DFT results

Calculations on the (110) face of tetragonal Fe2CoNi (P4/mmm, No. 123) (4.1 Å thick layer) with BLYP yield a vacuum work function of 4.22 eV.
Calculations on the (11-20) face of rhombohedral GeSi3C3Sn (R3m, No. 160) (8.4 Å thick layer) with DFT (PBE) yield an ionization energy of 4.36 eV.
Calculations on the neutral Mo vacancy in orthorhombic ZrMoSi (Fmmm, No. 69) (24-atom supercell, referenced to the pure elements) with DFT (LDA) (remark: doubtful: it includes the strain energy of another functional's geometry) yield a formation energy E_f of 3.20 eV.
Calculations on the (10-11) face of rhombohedral Sn4As3 (R-3m, No. 166) (7.0 Å thick layer) with DFT (PBEsol) (remark: doubtful) yield an electronic density of states near the Fermi level (within about 0.2 eV) of 0.284 states/eV per atom.
Calculations on the (001) surface of MnP-type NiSi (Pnma) (5.5 Å film) with DFT (LDA) yield an electronic density of states near the Fermi level (within about 0.2 eV) of 0.573 states/eV per atom.
Calculations on orthorhombic PtSn4 (Ccce, No. 68) with DFT (PBEsol) yield a ΔEf of -0.33 eV per atom.
With DFT (PBEsol), we obtain for Te-site Br in a sheet of In2TeSe (1 of 9 replaced) (remark: doubtful) a substitutional energy of -0.01 eV.
With DFT (PBEsol), we obtain for rhombohedral GaAl4PSb4 (R3m, No. 160) (remark: without LO-TO splitting) a highest optical phonon frequency at Γ of 414 cm⁻¹.